DFT results

## gaseous BiI2, name: bismuth diiodide
binary-encounter-Bethe (BEB) theory on Hartree-Fock orbitals with an ωB97M-V threshold results
remark: not checked against measurements
total electron-impact ionization cross section at 8 eV: 0.0360 Å²
total electron-impact ionization cross section at 10 eV: 0.484 Å²
total electron-impact ionization cross section at 12 eV: 2.29 Å²
total electron-impact ionization cross section at 15 eV: 5.67 Å²
total electron-impact ionization cross section at 20 eV: 9.62 Å²
total electron-impact ionization cross section at 30 eV: 13.7 Å²

## gaseous Sr(C5Me5)2, name: bis(pentamethylcyclopentadienyl)strontium
binary-encounter-Bethe (BEB) theory on Hartree-Fock orbitals with an ωB97M-V threshold results
remark: not checked against measurements
total electron-impact ionization cross section at 8 eV: 0.919 Å²
total electron-impact ionization cross section at 10 eV: 3.32 Å²
total electron-impact ionization cross section at 12 eV: 5.38 Å²
total electron-impact ionization cross section at 15 eV: 9.71 Å²
total electron-impact ionization cross section at 20 eV: 20.9 Å²
total electron-impact ionization cross section at 30 eV: 36.9 Å²

## gaseous AlMe(CF3), name: methyl(trifluoromethyl)aluminium
binary-encounter-Bethe (BEB) theory on Hartree-Fock orbitals with an ωB97M-V threshold results
remark: not checked against measurements
total electron-impact ionization cross section at 8 eV: 0.00121 Å²
total electron-impact ionization cross section at 10 eV: 0.329 Å²
total electron-impact ionization cross section at 12 eV: 0.647 Å²
total electron-impact ionization cross section at 15 eV: 1.25 Å²
total electron-impact ionization cross section at 20 eV: 2.87 Å²
total electron-impact ionization cross section at 30 eV: 5.90 Å²

## gaseous MoCl(NMe2), name: chloro(dimethylamido)molybdenum
binary-encounter-Bethe (BEB) theory on Hartree-Fock orbitals with an ωB97M-V threshold results
remark: not checked against measurements; Hartree-Fock's electronic state may differ from DFT's
total electron-impact ionization cross section at 8 eV: 0.0664 Å²
total electron-impact ionization cross section at 10 eV: 0.376 Å²
total electron-impact ionization cross section at 12 eV: 1.05 Å²
total electron-impact ionization cross section at 15 eV: 2.90 Å²
total electron-impact ionization cross section at 20 eV: 6.36 Å²
total electron-impact ionization cross section at 30 eV: 11.2 Å²

## gaseous HfF(NH3), name: amminefluorohafnium
binary-encounter-Bethe (BEB) theory on Hartree-Fock orbitals with an ωB97M-V threshold results
remark: not checked against measurements; its ionization threshold is unsure; Hartree-Fock's electronic state may differ from DFT's
total electron-impact ionization cross section at 8 eV: 1.38 Å²
total electron-impact ionization cross section at 10 eV: 2.85 Å²
total electron-impact ionization cross section at 12 eV: 3.98 Å²
total electron-impact ionization cross section at 15 eV: 5.15 Å²
total electron-impact ionization cross section at 20 eV: 6.72 Å²
total electron-impact ionization cross section at 30 eV: 8.75 Å²

## gaseous Bi(SH), name: (sulfanyl)bismuth
binary-encounter-Bethe (BEB) theory on Hartree-Fock orbitals with an ωB97M-V threshold results
remark: not checked against measurements
total electron-impact ionization cross section at 8 eV: 0.0427 Å²
total electron-impact ionization cross section at 10 eV: 0.643 Å²
total electron-impact ionization cross section at 12 eV: 1.79 Å²
total electron-impact ionization cross section at 15 eV: 3.53 Å²
total electron-impact ionization cross section at 20 eV: 5.81 Å²
total electron-impact ionization cross section at 30 eV: 8.27 Å²

## gaseous Ru(C2Me2)(CO)4, name: (2-butyne)tetracarbonylruthenium
binary-encounter-Bethe (BEB) theory on Hartree-Fock orbitals with an ωB97M-V threshold results
remark: not checked against measurements; Hartree-Fock's electronic state may differ from DFT's
total electron-impact ionization cross section at 8 eV: 0.00291 Å²
total electron-impact ionization cross section at 10 eV: 0.532 Å²
total electron-impact ionization cross section at 12 eV: 1.45 Å²
total electron-impact ionization cross section at 15 eV: 3.15 Å²
total electron-impact ionization cross section at 20 eV: 7.09 Å²
total electron-impact ionization cross section at 30 eV: 14.7 Å²

## gaseous ZrBr2, name: zirconium dibromide
binary-encounter-Bethe (BEB) theory on Hartree-Fock orbitals with an ωB97M-V threshold results
remark: not checked against measurements; its ionization threshold is unsure; Hartree-Fock's electronic state may differ from DFT's
total electron-impact ionization cross section at 8 eV: 0.107 Å²
total electron-impact ionization cross section at 10 eV: 0.477 Å²
total electron-impact ionization cross section at 12 eV: 1.15 Å²
total electron-impact ionization cross section at 15 eV: 3.66 Å²
total electron-impact ionization cross section at 20 eV: 7.05 Å²
total electron-impact ionization cross section at 30 eV: 10.6 Å²

## gaseous Fe(CO)3(NMe3), name: tricarbonyl(trimethylamine)iron
binary-encounter-Bethe (BEB) theory on Hartree-Fock orbitals with an ωB97M-V threshold results
remark: not checked against measurements; Hartree-Fock's electronic state may differ from DFT's
total electron-impact ionization cross section at 8 eV: 0.332 Å²
total electron-impact ionization cross section at 10 eV: 0.913 Å²
total electron-impact ionization cross section at 12 eV: 1.41 Å²
total electron-impact ionization cross section at 15 eV: 2.23 Å²
total electron-impact ionization cross section at 20 eV: 5.32 Å²
total electron-impact ionization cross section at 30 eV: 11.7 Å²

## gaseous Si(iPr)3, name: triisopropylsilicon
binary-encounter-Bethe (BEB) theory on Hartree-Fock orbitals with an ωB97M-V threshold results
remark: not checked against measurements
total electron-impact ionization cross section at 8 eV: 0.300 Å²
total electron-impact ionization cross section at 10 eV: 0.746 Å²
total electron-impact ionization cross section at 12 eV: 1.49 Å²
total electron-impact ionization cross section at 15 eV: 3.68 Å²
total electron-impact ionization cross section at 20 eV: 9.84 Å²
total electron-impact ionization cross section at 30 eV: 18.9 Å²

## gaseous AlMe(OMe), name: methoxo(methyl)aluminium
binary-encounter-Bethe (BEB) theory on Hartree-Fock orbitals with an ωB97M-V threshold results
remark: not checked against measurements
total electron-impact ionization cross section at 8 eV: 0.181 Å²
total electron-impact ionization cross section at 10 eV: 0.606 Å²
total electron-impact ionization cross section at 12 eV: 0.993 Å²
total electron-impact ionization cross section at 15 eV: 2.05 Å²
total electron-impact ionization cross section at 20 eV: 4.32 Å²
total electron-impact ionization cross section at 30 eV: 7.54 Å²

## gaseous Sc(NH2)2, name: diamidoscandium
binary-encounter-Bethe (BEB) theory on Hartree-Fock orbitals with an ωB97M-V threshold results
remark: not checked against measurements; Hartree-Fock's electronic state may differ from DFT's
total electron-impact ionization cross section at 8 eV: 0.789 Å²
total electron-impact ionization cross section at 10 eV: 1.38 Å²
total electron-impact ionization cross section at 12 eV: 2.19 Å²
total electron-impact ionization cross section at 15 eV: 3.39 Å²
total electron-impact ionization cross section at 20 eV: 5.34 Å²
total electron-impact ionization cross section at 30 eV: 7.73 Å²

## gaseous W(CO)2(NH3), name: amminedicarbonyltungsten
binary-encounter-Bethe (BEB) theory on Hartree-Fock orbitals with an ωB97M-V threshold results
remark: not checked against measurements; Hartree-Fock's electronic state may differ from DFT's
total electron-impact ionization cross section at 8 eV: 0.436 Å²
total electron-impact ionization cross section at 10 eV: 1.65 Å²
total electron-impact ionization cross section at 12 eV: 2.85 Å²
total electron-impact ionization cross section at 15 eV: 4.34 Å²
total electron-impact ionization cross section at 20 eV: 7.02 Å²
total electron-impact ionization cross section at 30 eV: 11.2 Å²

## gaseous Nb(SH)2, name: bis(sulfanyl)niobium
binary-encounter-Bethe (BEB) theory on Hartree-Fock orbitals with an ωB97M-V threshold results
remark: not checked against measurements; Hartree-Fock's electronic state may differ from DFT's
total electron-impact ionization cross section at 8 eV: 0.0478 Å²
total electron-impact ionization cross section at 10 eV: 0.385 Å²
total electron-impact ionization cross section at 12 eV: 1.50 Å²
total electron-impact ionization cross section at 15 eV: 3.72 Å²
total electron-impact ionization cross section at 20 eV: 7.07 Å²
total electron-impact ionization cross section at 30 eV: 10.8 Å²

## gaseous IrCp(CO)(OH2), name: aqua(carbonyl)(cyclopentadienyl)iridium
binary-encounter-Bethe (BEB) theory on Hartree-Fock orbitals with an ωB97M-V threshold results
remark: not checked against measurements; Hartree-Fock's electronic state may differ from DFT's
total electron-impact ionization cross section at 8 eV: 0.515 Å²
total electron-impact ionization cross section at 10 eV: 1.29 Å²
total electron-impact ionization cross section at 12 eV: 2.71 Å²
total electron-impact ionization cross section at 15 eV: 4.85 Å²
total electron-impact ionization cross section at 20 eV: 8.99 Å²
total electron-impact ionization cross section at 30 eV: 15.5 Å²

## gaseous BMe(OiPr), name: isopropoxo(methyl)boron
binary-encounter-Bethe (BEB) theory on Hartree-Fock orbitals with an ωB97M-V threshold results
remark: not checked against measurements
total electron-impact ionization cross section at 8 eV: 0.155 Å²
total electron-impact ionization cross section at 10 eV: 0.474 Å²
total electron-impact ionization cross section at 12 eV: 0.741 Å²
total electron-impact ionization cross section at 15 eV: 1.51 Å²
total electron-impact ionization cross section at 20 eV: 4.44 Å²
total electron-impact ionization cross section at 30 eV: 9.01 Å²

## gaseous Ir(thd)(CO), name: carbonyl(2,2,6,6-tetramethyl-3,5-heptanedionato)iridium
binary-encounter-Bethe (BEB) theory on Hartree-Fock orbitals with an ωB97M-V threshold results
remark: not checked against measurements; Hartree-Fock's electronic state may differ from DFT's
total electron-impact ionization cross section at 8 eV: 0.130 Å²
total electron-impact ionization cross section at 10 eV: 0.724 Å²
total electron-impact ionization cross section at 12 eV: 1.88 Å²
total electron-impact ionization cross section at 15 eV: 4.56 Å²
total electron-impact ionization cross section at 20 eV: 11.8 Å²
total electron-impact ionization cross section at 30 eV: 23.6 Å²

## gaseous Rh(MeCp)(C4H6), name: (butadiene)(methylcyclopentadienyl)rhodium
binary-encounter-Bethe (BEB) theory on Hartree-Fock orbitals with an ωB97M-V threshold results
remark: not checked against measurements; Hartree-Fock's electronic state may differ from DFT's
total electron-impact ionization cross section at 8 eV: 0.220 Å²
total electron-impact ionization cross section at 10 eV: 1.06 Å²
total electron-impact ionization cross section at 12 eV: 2.34 Å²
total electron-impact ionization cross section at 15 eV: 5.02 Å²
total electron-impact ionization cross section at 20 eV: 10.7 Å²
total electron-impact ionization cross section at 30 eV: 19.4 Å²

## gaseous Mo(allyl)(CO)2, name: (allyl)dicarbonylmolybdenum
binary-encounter-Bethe (BEB) theory on Hartree-Fock orbitals with an ωB97M-V threshold results
remark: not checked against measurements; Hartree-Fock's electronic state may differ from DFT's; a ground state's spin is unsure
total electron-impact ionization cross section at 8 eV: 0.0951 Å²
total electron-impact ionization cross section at 10 eV: 0.794 Å²
total electron-impact ionization cross section at 12 eV: 1.88 Å²
total electron-impact ionization cross section at 15 eV: 3.55 Å²
total electron-impact ionization cross section at 20 eV: 6.92 Å²
total electron-impact ionization cross section at 30 eV: 12.4 Å²

## gaseous Ru(EtCp)(dmpd), name: (2,4-dimethylpentadienyl)(ethylcyclopentadienyl)ruthenium (DER)
binary-encounter-Bethe (BEB) theory on Hartree-Fock orbitals with an ωB97M-V threshold results
remark: not checked against measurements; Hartree-Fock's electronic state may differ from DFT's
total electron-impact ionization cross section at 8 eV: 0.310 Å²
total electron-impact ionization cross section at 10 eV: 1.23 Å²
total electron-impact ionization cross section at 12 eV: 3.07 Å²
total electron-impact ionization cross section at 15 eV: 6.54 Å²
total electron-impact ionization cross section at 20 eV: 14.5 Å²
total electron-impact ionization cross section at 30 eV: 26.4 Å²

## gaseous BH2(AsH3), name: (arsine)dihydridoboron
binary-encounter-Bethe (BEB) theory on Hartree-Fock orbitals with an ωB97M-V threshold results
remark: not checked against measurements
total electron-impact ionization cross section at 8 eV: 0.363 Å²
total electron-impact ionization cross section at 10 eV: 0.852 Å²
total electron-impact ionization cross section at 12 eV: 1.23 Å²
total electron-impact ionization cross section at 15 eV: 2.17 Å²
total electron-impact ionization cross section at 20 eV: 4.14 Å²
total electron-impact ionization cross section at 30 eV: 6.65 Å²

## gaseous MoCl(PMe3), name: chloro(trimethylphosphine)molybdenum
binary-encounter-Bethe (BEB) theory on Hartree-Fock orbitals with an ωB97M-V threshold results
remark: not checked against measurements; Hartree-Fock's electronic state may differ from DFT's
total electron-impact ionization cross section at 8 eV: 0.146 Å²
total electron-impact ionization cross section at 10 eV: 0.688 Å²
total electron-impact ionization cross section at 12 eV: 1.97 Å²
total electron-impact ionization cross section at 15 eV: 4.53 Å²
total electron-impact ionization cross section at 20 eV: 9.10 Å²
total electron-impact ionization cross section at 30 eV: 15.4 Å²

## gaseous Mg(NEt2)(OH), name: (diethylamido)(hydroxo)magnesium
binary-encounter-Bethe (BEB) theory on Hartree-Fock orbitals with an ωB97M-V threshold results
remark: not checked against measurements
total electron-impact ionization cross section at 8 eV: 0.140 Å²
total electron-impact ionization cross section at 10 eV: 0.630 Å²
total electron-impact ionization cross section at 12 eV: 1.10 Å²
total electron-impact ionization cross section at 15 eV: 2.67 Å²
total electron-impact ionization cross section at 20 eV: 6.34 Å²
total electron-impact ionization cross section at 30 eV: 11.8 Å²

## gaseous GaMe2(NH3), name: amminedimethylgallium
binary-encounter-Bethe (BEB) theory on Hartree-Fock orbitals with an ωB97M-V threshold results
remark: not checked against measurements
total electron-impact ionization cross section at 8 eV: 0.586 Å²
total electron-impact ionization cross section at 10 eV: 1.12 Å²
total electron-impact ionization cross section at 12 eV: 1.80 Å²
total electron-impact ionization cross section at 15 eV: 3.08 Å²
total electron-impact ionization cross section at 20 eV: 5.78 Å²
total electron-impact ionization cross section at 30 eV: 9.51 Å²

## gaseous Si2, name: disilicon
binary-encounter-Bethe (BEB) theory on Hartree-Fock orbitals with an ωB97M-V threshold results
remark: not checked against measurements
total electron-impact ionization cross section at 8 eV: 0.0650 Å²
total electron-impact ionization cross section at 10 eV: 1.30 Å²
total electron-impact ionization cross section at 12 eV: 2.63 Å²
total electron-impact ionization cross section at 15 eV: 4.43 Å²
total electron-impact ionization cross section at 20 eV: 6.53 Å²
total electron-impact ionization cross section at 30 eV: 8.53 Å²

## gaseous RhCp(py), name: (cyclopentadienyl)(pyridine)rhodium
binary-encounter-Bethe (BEB) theory on Hartree-Fock orbitals with an ωB97M-V threshold results
remark: not checked against measurements; Hartree-Fock's electronic state may differ from DFT's
total electron-impact ionization cross section at 8 eV: 0.173 Å²
total electron-impact ionization cross section at 10 eV: 0.836 Å²
total electron-impact ionization cross section at 12 eV: 2.13 Å²
total electron-impact ionization cross section at 15 eV: 4.86 Å²
total electron-impact ionization cross section at 20 eV: 10.3 Å²
total electron-impact ionization cross section at 30 eV: 18.8 Å²

## gaseous AlMe(SMe), name: (methanethiolato)(methyl)aluminium
binary-encounter-Bethe (BEB) theory on Hartree-Fock orbitals with an ωB97M-V threshold results
remark: not checked against measurements
total electron-impact ionization cross section at 8 eV: 0.196 Å²
total electron-impact ionization cross section at 10 eV: 0.739 Å²
total electron-impact ionization cross section at 12 eV: 1.70 Å²
total electron-impact ionization cross section at 15 eV: 3.38 Å²
total electron-impact ionization cross section at 20 eV: 6.55 Å²
total electron-impact ionization cross section at 30 eV: 10.5 Å²

## gaseous AlH(OSiMe3), name: hydrido(trimethylsiloxo)aluminium
binary-encounter-Bethe (BEB) theory on Hartree-Fock orbitals with an ωB97M-V threshold results
remark: not checked against measurements
total electron-impact ionization cross section at 8 eV: 0.109 Å²
total electron-impact ionization cross section at 10 eV: 0.536 Å²
total electron-impact ionization cross section at 12 eV: 1.01 Å²
total electron-impact ionization cross section at 15 eV: 2.41 Å²
total electron-impact ionization cross section at 20 eV: 6.32 Å²
total electron-impact ionization cross section at 30 eV: 11.6 Å²

## gaseous Al(AsH3), name: (arsine)aluminium
binary-encounter-Bethe (BEB) theory on Hartree-Fock orbitals with an ωB97M-V threshold results
remark: not checked against measurements
total electron-impact ionization cross section at 8 eV: 1.71 Å²
total electron-impact ionization cross section at 10 eV: 3.14 Å²
total electron-impact ionization cross section at 12 eV: 4.39 Å²
total electron-impact ionization cross section at 15 eV: 5.97 Å²
total electron-impact ionization cross section at 20 eV: 8.28 Å²
total electron-impact ionization cross section at 30 eV: 10.4 Å²

## gaseous CoCp(N2), name: (cyclopentadienyl)(dinitrogen)cobalt
binary-encounter-Bethe (BEB) theory on Hartree-Fock orbitals with an ωB97M-V threshold results
remark: not checked against measurements; Hartree-Fock's electronic state may differ from DFT's
total electron-impact ionization cross section at 8 eV: 0.238 Å²
total electron-impact ionization cross section at 10 eV: 1.00 Å²
total electron-impact ionization cross section at 12 eV: 1.82 Å²
total electron-impact ionization cross section at 15 eV: 3.14 Å²
total electron-impact ionization cross section at 20 eV: 5.95 Å²
total electron-impact ionization cross section at 30 eV: 10.8 Å²

## gaseous AlMe(NMe2)2, name: bis(dimethylamido)(methyl)aluminium
binary-encounter-Bethe (BEB) theory on Hartree-Fock orbitals with an ωB97M-V threshold results
remark: not checked against measurements
total electron-impact ionization cross section at 8 eV: 0.0235 Å²
total electron-impact ionization cross section at 10 eV: 0.495 Å²
total electron-impact ionization cross section at 12 eV: 1.22 Å²
total electron-impact ionization cross section at 15 eV: 2.95 Å²
total electron-impact ionization cross section at 20 eV: 7.57 Å²
total electron-impact ionization cross section at 30 eV: 14.5 Å²

## gaseous HfCl(OMe), name: chloro(methoxo)hafnium
binary-encounter-Bethe (BEB) theory on Hartree-Fock orbitals with an ωB97M-V threshold results
remark: not checked against measurements; Hartree-Fock's electronic state may differ from DFT's; the spin-orbit correction may lower a closed shell slightly too much
total electron-impact ionization cross section at 8 eV: 0.175 Å²
total electron-impact ionization cross section at 10 eV: 0.942 Å²
total electron-impact ionization cross section at 12 eV: 1.59 Å²
total electron-impact ionization cross section at 15 eV: 3.15 Å²
total electron-impact ionization cross section at 20 eV: 5.78 Å²
total electron-impact ionization cross section at 30 eV: 9.20 Å²